Computed values

Y₂Ge (No. 189), (101̄0) surface by DFT (r2SCAN) (remark: on (10−10), next to Y) → energy of dissociatively adsorbed H₂ with adjacent fragments, using the r²SCAN functional -1.87 eV
TmMgIn (No. 189), (112̄1) surface by DFT (r2SCAN) (remark: on the MgIn side of (11−21), next to In, Mg and Tm) → energy of dissociatively adsorbed H₂ with adjacent fragments, using the r²SCAN functional -1.17 eV
Mn₆ZnGaN₂ (No. 225), (100) surface by DFT (r2SCAN) (remark: on the Mn2ZnGa side of (100), next to Mn and Zn) → energy of dissociatively adsorbed H₂ with adjacent fragments, using the r²SCAN functional 0.21 eV
Hf₃ZrN (No. 8), (001) surface by DFT (r2SCAN) (remark: on the first side of (001), next to Hf and Zr) → energy of dissociatively adsorbed H₂ with adjacent fragments, using the r²SCAN functional -2.25 eV